DFT results

[r2SCAN] Ge dangling bond with two Ge back bonds and one O back bond near the Ge(001)/HfO₂ interface after Cl addition, 0.3 Å from the bottom HfO₂/Ge(001) interface (interface 2), on the Ge side (remark: one site in one model; shallow levels aren't counted; a lower structure may be missing): charge state of lowest formation energy over the whole Ge band gap = 0.00 e
[r2SCAN] Si dangling bond (backed by two O and one Ge) with added Cl near the interface of SiO2 on Ge(001), 1.1 Å from interface 2 on the amorphous SiO₂ side (remark: one site in one model; shallow levels aren't counted; a lower structure may be missing): charge state of lowest formation energy over the whole Ge band gap = 0.00 e
[r2SCAN] Ge dangling bond (backed by three O) with P in place of the Ge near the interface of nitrided GeO2 on Ge(001), 5.1 Å from interface 1 on the amorphous GeO₂ side (remark: one site in one model; shallow levels aren't counted): charge state of lowest formation energy over the whole Ge band gap = 0.00 e
[r2SCAN] a Ge dangling bond (backed by three Ge) with N in place of the Ge near the interface of Al2O3 on Ge(001), 0.5 Å into the Ge from interface 2, the lower (001) face of Ge against Al2O3 (remark: one site in one model; shallow levels aren't counted): charge state of lowest formation energy over the whole Ge band gap = 0.00 e